HfF4(100) with an extra HfF4 formula unit, reaction HfI2* + 2 F* → HfF2I2(g) at the added Hf atom (originally bonded to 6 F), 1.52 nm² surface cell | HSE06-D3(BJ)//r2SCAN+rVV10 (remark: not checked against measurements) | desorption energy of the etch product 1.79 eV
diffusion of the pair of substitutional W and a vacancy on Cu sites along the (211) twin boundary in θ-CuAl2 | r2SCAN meta-GGA (remark: not checked against measurements; the defect's lowest form includes an antisite, and might come apart; a path might leave an antisite behind; may depend on the cell's width; a lower path may exist) | migration barrier (along [01-1]) 1.91 eV | migration barrier (in the plane, perpendicular to [01-1]) 1.91 eV | migration barrier in the easiest direction minus the bulk's 0.89 eV | migration barrier in the easiest direction minus the bulk's, plus the segregation energy -0.16 eV
monoclinic ZrO2 (P21/c), Cl_{O}–Si_{Zr} complex, charge 0, spin 1/2, on the O site with 3 Zr at a mean 2.09 Å, about C1 symmetry, nucleus: Si with 5 O at 1.72 to 1.86 Å and 1 Cl at 2.35 Å, part of the defect, 4.67 Å from the atom with the most spin | r2SCAN on HSE06 geometries (remark: this charge is never the stable one; the isotropic part lacks core polarization) | isotropic ²⁹Si hyperfine coupling a -0.18 MHz | axial ²⁹Si hyperfine coupling b (A∥ = a + 2b) -0.07 MHz
Si-Si bond cleavage in SiF3-SiH2F (a cluster model of silicon) by F⁻ in aqueous solution, extra explicit waters: 3, etchant: 1 M, mechanism: associative | ωB97M-V/SMD//B3LYP-D4 (remark: this method missed its lab check) | Gibbs energy of the first intermediate relative to the separated reactants (adduct, 25 °C) -38.9 kJ/mol | Gibbs energy of the second transition state relative to the separated reactants (Si-O forms, 25 °C) -26.5 kJ/mol | Gibbs energy of the second intermediate relative to the separated reactants (adduct, 25 °C) -30.5 kJ/mol | Gibbs energy of the third intermediate relative to the separated reactants (with the bond broken and a new group on the center, 25 °C) 10.9 kJ/mol | Gibbs energy of the fourth transition state relative to the separated reactants (2 H transfers, 25 °C) 20.8 kJ/mol | Gibbs energy of the product complex relative to the separated reactants (25 °C) -158.6 kJ/mol
unsupported (011) nanosheet comprising 8 cationic layers of orthorhombic Pca21-Hf0.5Zr0.5O2, 1×2 slab, polar along c, layer-by-layer Hf/Zr ordering, each 75 Å² cell carrying 3 added OH⁻ on its positive face and as many H⁺ on its negative face | r2SCAN+rVV10 (remark: not checked against measurements; it may have no barrier to the lower form; only metastable) | mean bond length in cation layer 1 (counted from the polarization's positive face) 2.079 Å | mean bond length in cation layer 2 (counted from the polarization's positive face) 2.143 Å | mean bond length in cation layer 3 (counted from the polarization's positive face) 2.140 Å | mean bond length in cation layer 4 (counted from the polarization's positive face) 2.150 Å | mean bond length in cation layer 5 (counted from the polarization's positive face) 2.155 Å | mean bond length in cation layer 6 (counted from the polarization's positive face) 2.144 Å
substitutional Si on the C site near the Al2O3/4H-SiC(0001) interface, 4H-SiC (000-1) (C face) against Al2O3, interface 2, 0.5 Å deep on the 4H-SiC side, O_1Si_3 site | HSE06 hybrid DFT (remark: one site in one model) | net spin moment (charge state 0) 0.00 μB | length of the Si atom's shortest bond, to O (charge state 0) 1.655 Å | intrinsic atomic orbital (IAO) charge of the Si atom (charge state 0) 0.39 e
gaseous MoCl4(OtBu), name: (tert-butoxo)tetrachloromolybdenum | binary-encounter-Bethe (BEB) theory on G0W0 levels//ωB97X-D3(BJ) (remark: not checked against measurements) | total electron-impact ionization cross section at 70 eV 31.7 Å² | total electron-impact ionization cross section at 100 eV 30.6 Å² | total electron-impact ionization cross section at 200 eV 24.0 Å² | total electron-impact ionization cross section at 500 eV 14.0 Å² | total electron-impact ionization cross section at 1000 eV 8.44 Å²
B diffusion along the Σ19 (116)[1-10] symmetric tilt grain boundary in bcc Mo | r2SCAN meta-GGA (remark: this method missed its lab check) | segregation energy from its most stable site in bulk Mo (negative if bound) -3.41 eV
hydroxylated hexagonal La2O3(0001) (10.0 OH/nm²), O atom (in C6H17HfN2O; bonded to H and Hf, and to La of the surface; accepting an H bond from O) of the adsorbed product of the step O-Hf(NEtMe)3* + H2O → O-Hf(NEtMe)2(OH)* + HNEtMe (earlier: Hf(NEtMe)4 binds at O-H and loses NEtMe as HNEtMe), adsorbate coverage of 0.83 per nm² | HSE06 ΔSCF on r2SCAN+rVV10 geometries (remark: not checked against measurements; one of several forms of this termination; the surface is metastable, as it has a lower form; the product may have lower forms; a little less sure, as it converged slowly) | core-level O 1s binding-energy shift (relative to O bonded to 2 H in gaseous H2O) -5.05 eV
Pca2₁ HfO2 with 12.5% Al on cation sites, compensated by vacancies on 3.12% of O sites, epitaxial constraint: polar phase (111), biaxial strain -2%, orientation of lowest energy for this phase, 1 SQS, Hf28Al4O62 | HSE06 on r2SCAN+rVV10 geometries (remark: not checked against measurements) | calculated band gap (counting any defect levels) 5.37 eV
N_O defect near the interface between amorphous Al2O3 and the amorphous InGaZnO4 beneath it, distance from interface 2 into the amorphous InGaZnO4: 2.7 Å | r2SCAN meta-GGA (remark: one site in one model; the glass itself may hold the carrier; the defect moves or rebonds away from this site; includes a wider rearrangement of the stack; an unsure charge correction; the same calculation in HSE06 missed its lab check) | transition level above valence band of amorphous InGaZnO4 (+4/-1) 1.15 eV
gas-phase abstraction Rh(EtCp)(CO)2 + F → Rh(cyclo[C(CH2CH2)CHCHCHCH])(CO)2 + HF | PBE0-D3(BJ)//ωB97X-D3(BJ) (remark: the same calculation in ωB97M-V missed its lab check on transition metals' reaction enthalpies) | reaction enthalpy at 298 K -139.9 kJ/mol